Computed values

Crystal; Symmetry; Method; Enthalpy of formation [eV per atom]
Ni3Cu4Zn2; C2/m; r²SCAN; -0.07
Pt3Ag4; C2/m; r²SCAN; -0.04
Ag3ClF5; C2/m; r²SCAN; -1.16
Na3Cr3SiS8; R-3m; r²SCAN; -1.16
C4H8AgBF4S2; P-1; r2SCAN+rVV10; -0.88
YCoRu2C; P4/mmm; r²SCAN; -0.17
La5Fe3In2; I2_13; r²SCAN; -0.02
K2Re3C2N2Se5; P2_1/c; r²SCAN; -0.56
Nb6AlSb; Pm-3; r²SCAN; -0.29
Y6NiGa2; P-62m; r²SCAN; -0.41
Ba2PrOsO6; Fm-3m; r²SCAN; -2.64
La12Ni5Zn; Immm; r²SCAN; -0.21
VMn4Co10Ga5; R-3m; r²SCAN; -0.25
Rb2TlNbS4; I-4; r2SCAN+rVV10; -1.15
BaZrPd2Sb2; P-3m1; r2SCAN+rVV10; -0.98
K2SBr6; Fm-3m; r2SCAN+rVV10; -0.90
MgZr4Cu; P4/mmm; r²SCAN; -0.06
BaCu4SbP2; P4/mmm; r²SCAN; -0.40
PbSnGeCl6; P4_2nm; r2SCAN+rVV10; -1.12
Na2Hf2ZrS6; C2/m; r²SCAN; -1.77
ZnAlF6; R-3; r²SCAN; -2.81
Na3Zn2RhO6; C2/m; r²SCAN; -1.46
CsTl2InF6; R-3m; r²SCAN; -2.52
Bi12O16F5; P-1; r²SCAN; -1.53
Sr6BiP2I3; C2/m; r2SCAN+rVV10; -1.60
LaMg6Ag6; Immm; r²SCAN; -0.18
FrTl4Br5; Immm; r2SCAN+rVV10; -1.11
Ca2Pd6P; R-3m; r²SCAN; -0.80
Zr2Ir3Pt3; Pmmm; r²SCAN; -0.94
PtAlSi; F-43m; r²SCAN; -0.80
Np2H4S; R-3m; r²SCAN; -0.99
K3Pm2TmSe6; C2/m; r2SCAN+rVV10; -2.04